Simulation summary

HSE06 hybrid DFT run on (V_O + F) near the interface of amorphous SiO₂ with overlying monoclinic HfO₂(001), 0.6 Å into the amorphous SiO2 from interface 1 (remark: one site in one model; a metastable level; includes a wider rearrangement of the stack; its depth differs with its charge; this method missed its lab check) finished: transition level above valence band of monoclinic HfO2 (0/-1) = 4.64 eV